Simulation summary

| crystal | case | functional | remark | result |
|---|---|---|---|---|
| amorphous SiO₂ with 4.1 Si-CH₃ groups/nm² | O atom (in a molecule with no bond to the surface; bonded to C and Hf) of intact adsorbed Hf(MeCp)2Me(OMe), adsorption density 0.69 nm⁻² | r²SCAN ΔSCF on r²SCAN+rVV10 geometries | not checked against measurements; one small patch, and a learned potential made the glass | core-level O 1s binding-energy shift (relative to O bonded to C and Hf in gaseous Hf(MeCp)2Me(OMe)) -0.79 eV; initial-state part of the O 1s shift (relative to O bonded to C and Hf in gaseous Hf(MeCp)2Me(OMe)) -0.23 eV; final-state (screening) part of the O 1s shift (relative to O bonded to C and Hf in gaseous Hf(MeCp)2Me(OMe)) -0.56 eV |
| amorphous InGaZnO₄ quenched at 270 K/ps | O atom (neighbours Ga at 1.88 Å (which has 4 O), In at 2.18 Å (6 O), In at 2.26 Å (5 O), In at 2.29 Å (5 O); 2.72 Å from the defect) at an O vacancy (charge 0; the missing O was bonded to 2 In and 2 Zn; nearest metals Zn at 1.5 Å, Zn at 1.9 Å, In at 1.9 Å, In at 2.4 Å and Ga at 3.5 Å) | HSE06 ΔSCF on r²SCAN geometries | not checked against measurements; a learned potential made the glass | oxygen 1s core-level binding energy minus its mean value in the film without defects 0.06 eV |
| monoclinic hafnia | Bi_Hf, charge +1, atom: O with 1 Bi at 2.14 Å and 3 Hf at 2.19 to 2.28 Å, 2.1 Å from the defect | HSE06 ΔSCF on r²SCAN geometries | such values missed their lab check | O 1s core-level shift relative to the same site in the perfect crystal 0.48 eV; O 1s core-level binding energy shift relative to the average over O sites in the perfect crystal 0.74 eV |
| hydroxylated monoclinic ZrO2(-111), with 4.5 bridging OH per nm² | O atom (bonded to H and C, and to Zr of the surface; donating an H bond to O) of intact adsorbed hexafluoroacetylacetone (enol), coverage 0.75 per nm² | PBEsol ΔSCF on r²SCAN+rVV10 geometries | not checked against measurements; at best metastable, as a reacted form is lower; a bond of the surface opens | core-level O 1s binding-energy shift (relative to O bonded to H and C in gaseous Hhfac) -2.36 eV |